First-principles data

compound  case  method  remark  r_min(N–Ir) measured from the solute [Å]  net Bader charge of the N solute [e]  Voronoi cell volume of the N solute [Å3]
N at the coincidence interface of Ir(111) with N-terminated wurtzite AlN(000-1)  most stable site, one solute atom per 0.77 nm², matched at 4:3 surface cells, rotated by 30°, AlN strained by 1% and 1%  r2SCAN  an idealized interface, with no sites tried inside the AlN  1.89  -0.81  12.1